According to r2SCAN+rVV10 shifted to the HSE06 gap, Nd<sub>2</sub>PrRb<sub>3</sub>Te<sub>6</sub> (C2/m) has a n<sub>∞</sub> of 2.48, a high-frequency dielectric constant of 6.16, a refractive index at a wavelength of 589 nm of 2.82, a double refraction at long wavelengths of 0.169, a birefringence (λ = 589 nm) of 0.322 and an E<sub>onset</sub> (direct absorption, α = 1/μm) of 2.63 eV.